Computed values

single Pt vacancy in a freestanding 1T-PtS2 monolayer; r2SCAN+rVV10 (remark: not checked against measurements); formation energy when neutral (from fcc Pt): 4.16 eV; formation energy when neutral (Pt-rich): 4.16 eV; formation energy when neutral (S-rich): 3.06 eV
4H-silicon carbide (space group P63mc), titanium at an interstitial site (Ti_i), 4H polytype, charge 0, spin 1, about Cs symmetry, nucleus: C with 4 Si at 1.80 to 1.97 Å and 1 Ti at 2.14 Å, 2.14 Å from the atom with the most spin, mean of 2 alike; HSE06 (remark: the ground state is unsure); isotropic ¹³C hyperfine coupling a: -0.29 MHz; axial ¹³C hyperfine coupling b (A∥ = a + 2b): 2.32 MHz; net spin on the atom (in its Voronoi cell): 0.083 electrons; net p spin on the atom (in its PAW sphere): 0.027 electrons
tetragonal-phase (P4mm) PbZr0.5Ti0.5O3(001) with IrO2-terminated SrIrO3(001) top and bottom contacts shorted together, 17 cation planes thick, ending in PbO, ordered alloy, cubic perovskite SrIrO3 strained to fit the film, abrupt single-domain model, planes counted from the interface that the polarization points away from; r2SCAN+rVV10 (remark: not checked against measurements); density of states at the Fermi level in cation plane 1: 0.075 per eV per cation; density of states at the Fermi level in cation plane 2: 0.014 per eV per cation; density of states at the Fermi level in cation plane 3: 0.0021 per eV per cation; density of states at the Fermi level in cation plane 4: 0.00038 per eV per cation; density of states at the Fermi level in cation plane 5: 4.2e-05 per eV per cation; density of states at the Fermi level in cation plane 6: 8.4e-06 per eV per cation
Ag_6 cluster on the clean TiC(100) surface, lowest form found, unreacted with the surface; PBEsol (remark: the same calculation in r2SCAN+rVV10 missed its lab check); binding energy per atom against isolated adatoms (positive if bound): 0.66 eV; energy to detach one atom as an isolated adatom: 0.91 eV; energy per atom relative to the bulk metal: 0.62 eV; binding energy per atom against free atoms (positive if bound): 2.47 eV; energy to split into adsorbed clusters of 4 and 2 atoms: 1.28 eV; energy to split into adsorbed clusters of 3 and 3 atoms: 0.98 eV